According to r2SCAN+U shifted to the HSE06 gap, MgCm2VO6 (C2/m) has a refractive index for 589 nm light polarised parallel to the b-axis of 2.21, a principal refractive index at 589 nm (axis inclined 20° to c) of 2.24 and a refractive index at 589 nm in a direction 16° from the a axis of 2.33.
At the r2SCAN+U+rVV10 shifted to the HSE06 gap level, Br6 Hg1 Mn1 Na2 (#146) shows a refractive index for 589 nm light polarised normal to the c axis of 2.12 and a refractive index at 589 nm for light polarized along c of 2.13.
According to r2SCAN+rVV10 shifted to the HSE06 gap, Pm1 Rb3 Sb2 Te6 (#12) has an index of refraction at 589 nm for light polarized perpendicular to the ab-plane of 3.43, a real part of the refractive index for E ∥ a at 589 nm of 5.66 and a refractive index for 589 nm light polarised parallel to the b-axis of 5.70.
At the r2SCAN+rVV10 shifted to the HSE06 gap level, C6H18I2N2 (#14) shows a refractive index for 589 nm light polarised parallel to the b-axis of 1.72, a refractive index at 589 nm in a direction 39° from the a axis of 1.74 and a principal refractive index at 589 nm (axis inclined 40° to c) of 1.76.
According to r2SCAN shifted to the HSE06 gap, K2P2O5F2 (C2/c) has a refractive index at 589 nm in a direction 36° from the a axis of 1.47, a refractive index for 589 nm light polarised parallel to the b-axis of 1.47 and a principal refractive index at 589 nm (axis inclined 34° to c) of 1.51.
According to r2SCAN+U shifted to the HSE06 gap, BaMgFeF7 (P21/c) has a refractive index at 589 nm in a direction 30° from the a axis of 1.53, a refractive index for 589 nm light polarised parallel to the b-axis of 1.54 and a principal refractive index at 589 nm (axis inclined 33° to c) of 1.55.
According to r2SCAN shifted to the HSE06 gap, AuAsOS (P21) has a refractive index for 589 nm light polarised parallel to the b-axis of 2.38, a principal refractive index at 589 nm (axis inclined 40° to c) of 2.57 and a refractive index at 589 nm in a direction 32° from the a axis of 2.60.
At the r2SCAN+rVV10 shifted to the HSE06 gap level, B1 Br3 Rb1 (#58) shows a real part of the refractive index for E ∥ a at 589 nm of 1.80, a refractive index for 589 nm light polarised parallel to the b-axis of 1.84 and a refractive index at 589 nm for light polarized along c of 1.88.
At the r2SCAN+rVV10 shifted to the HSE06 gap level, Li1 Np1 Rb1 Se3 (#63) shows a real part of the refractive index for E ∥ a at 589 nm of 2.84, a refractive index for 589 nm light polarised parallel to the b-axis of 2.31 and a refractive index at 589 nm for light polarized along c of 2.69.
According to r2SCAN+rVV10 shifted to the HSE06 gap, Cs2LaBiSe4 (P2/m) has a refractive index at 589 nm approximately along c* of 2.66, a refractive index at 589 nm in a direction 6° from the a axis of 2.89 and a refractive index for 589 nm light polarised parallel to the b-axis of 2.98.
At the r2SCAN shifted to the HSE06 gap level, At1 Cr1 O6 Sr1 (#149) shows a refractive index for 589 nm light polarised normal to the c axis of 1.03 and a refractive index at 589 nm for light polarized along c of 2.02.
At the r2SCAN+U shifted to the HSE06 gap level, Mn2 Nb3 O12 V1 (#7) shows a refractive index for 589 nm light polarised parallel to the b-axis of 2.49, a principal refractive index at 589 nm (axis inclined 40° to c) of 2.63 and a refractive index at 589 nm in a direction 40° from the a axis of 2.72.
At the r2SCAN+rVV10 shifted to the HSE06 gap level, RbPbScCl6 (P-31c) shows a refractive index for 589 nm light polarised normal to the c axis of 1.83 and a refractive index at 589 nm for light polarized along c of 1.76.
According to r2SCAN shifted to the HSE06 gap, Cr1 Na3 O8 Tl3 (#166) has a refractive index for 589 nm light polarised normal to the c axis of 2.61 and a refractive index at 589 nm for light polarized along c of 2.07.
According to r2SCAN shifted to the HSE06 gap, Cs1 O8 Rh1 Se2 (#147) has a refractive index for 589 nm light polarised normal to the c axis of 1.90 and a refractive index at 589 nm for light polarized along c of 1.86.
According to r2SCAN+U shifted to the HSE06 gap, Am1 Mn3 O12 Ra4 (#166) has a refractive index for 589 nm light polarised normal to the c axis of 2.31 and a refractive index at 589 nm for light polarized along c of 2.41.
According to r2SCAN+rVV10 shifted to the HSE06 gap, Br4 Nb1 O1 Tl1 (#5) has a refractive index for 589 nm light polarised parallel to the b-axis of 2.39, a refractive index (589 nm, nearly ⊥ bc plane) of 2.62 and a principal refractive index at 589 nm (axis inclined 5° to c) of 3.25.
According to r2SCAN shifted to the HSE06 gap, Cs3 F5 O1 Ru1 (#107) has a refractive index for 589 nm light polarised normal to the c axis of 1.58 and a refractive index at 589 nm for light polarized along c of 1.71.
According to r2SCAN shifted to the HSE06 gap+SOC, At3 Br3 Zr2 (#189) has a refractive index for 589 nm light polarised normal to the c axis of 2.49 and a refractive index at 589 nm for light polarized along c of 1.65.
At the r2SCAN+rVV10 shifted to the HSE06 gap level, Cd1 Cl6 Zn2 (#15) shows a refractive index for 589 nm light polarised parallel to the b-axis of 1.74, a refractive index at 589 nm approximately along c* of 1.76 and a refractive index at 589 nm in a direction 8° from the a axis of 1.81.
At the r2SCAN shifted to the HSE06 gap level, F5 Na2 O1 V1 (#1) shows a n(589 nm, E nearly ⊥ ac) of 1.46, a refractive index at 589 nm in a direction 22° from the a axis of 1.49 and a principal refractive index at 589 nm (axis inclined 41° to c) of 1.65.
According to r2SCAN+U shifted to the HSE06 gap, Eu2 Mn1 Ni1 O6 (#14) has a principal refractive index at 589 nm (axis inclined 23° to c) of 2.90, a refractive index for 589 nm light polarised parallel to the b-axis of 2.91 and a refractive index at 589 nm in a direction 58° from the a axis of 3.10.
According to r2SCAN+rVV10 shifted to the HSE06 gap, C13H14BrNO (#2) has a n(589 nm, E nearly ⊥ ac) of 1.59, a refractive index at 589 nm in a direction 31° from the a axis of 1.83 and a principal refractive index at 589 nm (axis inclined 21° to c) of 2.15.
According to r2SCAN+rVV10 shifted to the HSE06 gap, C11H7O3Re (#2) has a real part of the refractive index at 589 nm with the electric field 29° off the b axis of 1.92, a refractive index at 589 nm in a direction 43° from the a axis of 1.97 and a principal refractive index at 589 nm (axis inclined 37° to c) of 2.06.
At the r2SCAN+rVV10 shifted to the HSE06 gap level, Rb(H2Se)(SeH) (Cmc21) shows a real part of the refractive index for E ∥ a at 589 nm of 1.95, a refractive index for 589 nm light polarised parallel to the b-axis of 1.93 and a refractive index at 589 nm for light polarized along c of 1.96.
According to r2SCAN+rVV10 shifted to the HSE06 gap, Se4 Sr1 Tb2 (#62) has a real part of the refractive index for E ∥ a at 589 nm of 2.66, a refractive index for 589 nm light polarised parallel to the b-axis of 2.74 and a refractive index at 589 nm for light polarized along c of 2.73.
At the r2SCAN shifted to the HSE06 gap level, Nd3 O7 Ta1 (#63) shows a real part of the refractive index for E ∥ a at 589 nm of 2.08, a refractive index for 589 nm light polarised parallel to the b-axis of 2.08 and a refractive index at 589 nm for light polarized along c of 2.04.
At the r2SCAN+rVV10 shifted to the HSE06 gap level, Cl1 Nb1 O2 (#62) shows a real part of the refractive index for E ∥ a at 589 nm of 2.21, a refractive index for 589 nm light polarised parallel to the b-axis of 2.32 and a refractive index at 589 nm for light polarized along c of 2.41.
According to r2SCAN+rVV10 shifted to the HSE06 gap, K2BaCdP2 (Pmc21) has a real part of the refractive index for E ∥ a at 589 nm of 3.44, a refractive index for 589 nm light polarised parallel to the b-axis of 3.13 and a refractive index at 589 nm for light polarized along c of 3.17.
At the r2SCAN shifted to the HSE06 gap level, Mn1 Na2 S6 Sc2 (#12) shows a refractive index at 589 nm approximately along c* of 2.65, a refractive index at 589 nm in a direction 7° from the a axis of 3.24 and a refractive index for 589 nm light polarised parallel to the b-axis of 3.37.
At the r2SCAN+rVV10 shifted to the HSE06 gap level, Ce1 Cu2 K2 Se4 (#12) shows a refractive index at 589 nm approximately along c* of 2.59, a refractive index for 589 nm light polarised parallel to the b-axis of 2.91 and a refractive index at 589 nm in a direction 4° from the a axis of 3.88.
According to r2SCAN shifted to the HSE06 gap, Cs2 O3 Pb1 (#63) has a real part of the refractive index for E ∥ a at 589 nm of 1.99, a refractive index for 589 nm light polarised parallel to the b-axis of 2.02 and a refractive index at 589 nm for light polarized along c of 2.03.